First-principles data

Formula; Symmetry; System; Theory; Remark; Surface energy per unit area [J/m2]; experiment
(110) Bi2Ti2O7 surface; No. 12; 16.7 Å film; vdW-DF3-opt2; doubtful: it includes the strain energy of another functional's geometry; 0.68; -
Y2PdAuAl4; Amm2; (010) surface, 8.7 Å film; SCAN+rVV10; doubtful: it includes the strain energy of another functional's geometry; 1.73; -
(11-20) hcp Sn surface; No. 194; 11.8 Å film; r²SCAN; -; 0.32; Sn (phase not stated): mean surface energy 0.68 J/m² (at melting point)
AgCd; Pm-3m; (110) surface, 11.7 Å film; PET-MAD-S 1.6 (machine-learned potential); -; 0.79; -
(11-20) InGa4As2Sb3 surface; No. 160; 8.5 Å film; r²SCAN; -; 0.54; -
(11-20) In3Te surface; No. 166; 8.2 Å film; r²SCAN; -; 0.32; -
(101) Ta5W surface; No. 123; 12.4 Å film; r²SCAN; -; 3.03; -
(010) MnFe7 surface; No. 65; 5.9 Å film; r²SCAN; doubtful: the cell isn't fully relaxed; 2.35; -